| formula | functional | remark | result |
|---|---|---|---|
| Pm-3m LaAlO3(110) on Fm-3m TiN(100) | r²SCAN+rVV10 | this method missed its lab check | electronic permittivity of the film along the normal 4.47 |
| Tl₃La/amorphous hafnium oxide | r2SCAN meta-GGA | a learned potential made the glass | work function of the parted electrode 2.888 eV; unrelaxed work of separation 1.759 J/m² |